According to r2SCAN+rVV10, Rb₂CdSnSe₄ (space group I-42m) has a 4p orbital population per Rb atom (occupied states) of 6.0, a Rb 4p-band center vs. VBM (occupied states) of -10.31 eV, a 4d orbital population per Cd atom (occupied states) of 10, a Cd 4d-band center vs. VBM (occupied states) of -7.61 eV, a 5s orbital population per Sn atom (occupied states) of 1.3 and a Sn 5s-band center vs. VBM (occupied states) of -7.39 eV.

At the DFT-HSE06 level, Fr₃RbS₂ (space group P-4m2) shows a calculated E_gap of 2.29 eV.

At the r2SCAN+rVV10 shifted to the HSE06 gap level, Tl2Y2PaS6 (space group C2/m) shows a calculated absorption onset energy minus bandgap of 0.04 eV, a lowest photon energy with direct absorption coefficient α_dir ≥ 10 μm⁻¹ of 2.20 eV, a direct-transition absorption coefficient α(589 nm) of 1.9 per μm and an ideal PCE at 0.5 μm absorber thickness (direct transitions only) of 17.3 %.

At the DFT-r2SCAN level, Na3NbF7 (space group Cm) shows a saturation magnetization of 0.079 T.